First-principles data

HSE06@PBE run on orthorhombic Cs2PbO3 [No. 36], at a pressure of 1 GPa finished: theoretical smallest valence-to-conduction band gap at the same k-point = 3.074 eV
DFT (PBE) run on orthorhombic Co3Ag3Ga2 [No. 47] finished: magnetic moment per atom = 0.50 μB/atom
DFT-LDA run on SnSi7 [P-43m], on the lattice of GeSi7 (remark: doubtful: the gap is so narrow that the bands may be crossed or inverted) finished: theoretical band-gap energy = 0.12 eV
DFT (PBE) run on monoclinic NbMo2CrN4 [No. 10] finished: atomic volume = 9.8 Å3/atom